DFT results

With HSE06 hybrid DFT, we obtain for oxygen vacancy with incorporated sulfur near the interface between amorphous HfO2 and the amorphous In2O3 beneath it (at a depth of 6.5 Å in amorphous In2O3 from interface 1) (remark: one site in one model; the glass itself may hold the carrier; this method missed its lab check) a transition level above valence band of amorphous In2O3 (+2/0) of 1.47 eV.